Simulation summary

Ti-doped tetragonal ZrO2 (P42/nmc) with 9.38% of the cation sites substituted, σ = 0, single SQS configuration, Zr29Ti3O64 | HSE06 hybrid DFT (remark: not checked against measurements; the cell is held, and may deform if free) | mean optical permittivity: 4.78
tetragonal P42/nmc ZrO2 with Gd substituting 6.25% of the cation sites and charge-compensating vacancies on 1.56% of the O sites, lattice-matched to the polar phase's (001) plane under +1% biaxial strain, own minimum-energy orientation, cation disorder from a single Zr30Gd2O63 SQS | r2SCAN meta-GGA (remark: not checked against measurements; the tetragonal cell is distorted, and is tetragonal only on average) | mean optical permittivity: 4.87